We ran SCAN+rVV10 on CsGeS3 (space group P-1) and found that its electron effective mass m* is 0.77 m₀.
We ran HSE06+D3 on C12H4F4Cl2Se2 (space group P-1) (-1% strain applied along the [010] axis) (remark: doubtful) and found that its hole effective mass (harmonic mean over directions) is 1.050 m₀.
We ran PBEsol+DMFT on CoP2O6 (cobalt(II) metaphosphate) (space group P-31m) (using the CoAs2O6 cell parameters) and found that its max. long-lived d moment (PM state) is 2.949 μ_B and its maximum equal-time d-shell moment is 2.959 μ_B.
When AgTi2 (space group Cmmm) is calculated with v2-sregTM, the average DOS within approximately ±0.4 eV of the Fermi level is 1.293 states/eV per atom, the DOS spin polarization near EF is 8.04 % and the maximum site-projected spin moment is 0.687 μ_B.
We ran DFT (LDA) on In2MgSe2Te2 (space group C2) (remark: doubtful) and found that its hole effective mass (harmonic mean over directions) is 0.252 m₀.
We ran DFT-PBEsol on SnSc3O2 (space group P63/mmc) and found that its volume per atom is 14.3 A^3/atom.
When C2H5O3Re (space group P21/c) (under 6 GPa pressure) is calculated with B1WC, the calculated Eg^dir is 4.603 eV.
We ran DFT-HSE06 on Sn2MgSe3 (space group C2/m) (C2/m-ordered) and found that its relative energy vs. Immm ordering is -0.973 meV/atom.
We ran MS2 on Ge6Se5Te (space group C2/m) and found that its volume per atom is 22.4 A^3/atom.
We ran DFT-HSE06 on Ni5S5O3 (space group Cm) and found that its calculated bandgap energy is 0.00 eV.
When Fe4Co2PdNi (space group P4mm) is calculated with vdW-DF, the magnetic moment is 1.92 μ_B/atom.
When RuCaO4 (space group I41/a) is calculated with MS1 (remark: not the ground state; doubtful: it includes the strain energy of another functional's geometry), the enthalpy of formation is -1.71 eV/atom.
We ran MS0 on W2ScNaO8 (space group P-3m1) and found that its electron effective mass m* is 1.21 m₀.
We ran DFT-HSE06 on SnSc2MgO (space group P4/mmm) (remark: doubtful: it includes the strain energy of another functional's geometry) and found that its enthalpy of formation is -1.10 eV/atom.
When Ge6S3Se2Te (space group Cm) is calculated with PET-OMAD-S (machine-learned potential) (remark: without LO-TO splitting), the highest phonon wavenumber at q = 0 (without LO–TO splitting) is 268 cm⁻¹.
When SnHgAg2S2Te2 (space group Fmm2) is calculated with PET-MAD-S 1.6 (machine-learned potential), the bulk modulus is 45 GPa.